HSE predicts that polar orthorhombic HfO$_2$ (space group Pca2_1) with 3.12% of the cations replaced by In and 3.12% by Ta (fully relaxed (zero stress), one Hf$_{30}$InTaO$_{64}$ SQS realization, single ferroelectric domain, Voigt axes 1 ∥ long lattice vector and 3 ∥ P counted from fluorite) (remark: not checked against measurements) has an elastic constant C11 of 366 GPa, an elastic constant C22 of 419 GPa, an elastic constant C33 of 410 GPa, an elastic constant C23 of 133 GPa, an elastic constant C13 of 102 GPa and an elastic constant C12 of 140 GPa. HSE06 on r2SCAN+rVV10 geometries predicts that layered hexagonal (held flat) AlN with Ca on 4.17% of the cation sites and Ti on 4.17% of the cation sites (stress-free, one quasi-random Al44Ca2Ti2N48 cell) (remark: this method missed its lab check) has a calculated band gap (counting any defect levels) of 2.93 eV. RPBE on rescaled rev-vdW-DF2 geometries predicts that a single Cl-for-Ti substitution 1.3 Å under the terminating Al plane of Al$_3$Ti(110) (Cl moves off-site on relaxation) (remark: the same calculation in rev-vdW-DF2 missed its lab check on pure metals; metastable, as the impurity lies lower away from the site) has a substitution energy (Cl taken from gaseous HCl minus ½ H2, Ti returned to solid Ti) of 1.95 eV and a segregation energy (from the like site 4.0 Å deep, negative if this site is favored) of -1.54 eV. r2SCAN+rVV10 predicts that a C atom (bonded to 3 H and Si; one of 3 alike) of intact adsorbed SiMe3(NEt2) on bare Ru(0001) (coverage 0.99 per nm²) has a bond length C-H of 1.09 Å, a bond length C-Si of 1.88 Å and a height above the adsorbate-free surface's top heavy atom of 5.4 Å. HSE06 on r2SCAN+rVV10 geometries gives Pca2₁ HfO$_2$ with 6.25% Al on cation sites, compensated by vacancies on 1.56% of O sites (ε = 0% (biaxial), (111) film, Hf$_{30}$Al$_2$O$_{63}$ SQS supercell, uniform P reversal, oxygen moving across the cation planes via a Pbcm structure) (remark: not checked against measurements) a switching barrier of 183.7 meV per formula unit. r2SCAN-D4//PBE0-D3(BJ) gives the gas-phase reaction Ti(CF3)(OMe)3 → Ti(OMe)3 + CF3 a bond dissociation enthalpy at 298 K of 257.9 kJ/mol. rev-vdW-DF2 gives adsorbed Al(iPr-MeAMD)Cl$_2$ on CoAl(110) with both Al and Co in the top layer (iPr-amd: N,N'-diisopropylacetamidinate) (remark: the program warned about an electronic state) a zero-point energy change on adsorption of -0.04 eV, a net Bader charge on the adsorbate of -0.27 e, a work function change on adsorption (one adsorbate per 1.6 nm²) of -0.73 eV and a highest harmonic wavenumber of the adsorbate of 3152 cm-1. GGA-PBEsol predicts that the band of the scissor of GeH2 bonded to two Si (2 modes per cell) at the reacting site before the step H* + H* → H2(g) (with one atom from each of two neighbouring top atoms that aren't dimerised (GeH-H and GeH-H); each site atom also has an outer H) on H-terminated Si(001)-(2×1) (lateral cell size 2.4 nm²) (remark: not checked against measurements; rough, from few k-points) has an infrared intensity (per cell, summed over both in-plane directions) of 20 km/mol.